Calculated properties

DFT-HSE06 predicts that a Se vacancy defect in ordered Sc2Se0.5S2.5 (space group C2/m) (remark: further charges may be stable) has an ε(+2/+1) − Ev of 0.92 eV, an Ec − ε(+2/+1) of 0.07 eV, an ε(+1/0) − Ev of 0.97 eV and a donor ionization energy (+1/0) of 0.02 eV.
DFT-HSE06 gives H in an interstitial position in Ag10Si3S11 (space group P-1) an ε(+1/-1) − Ev of 1.28 eV and an Ec − ε(+1/-1) of 0.73 eV.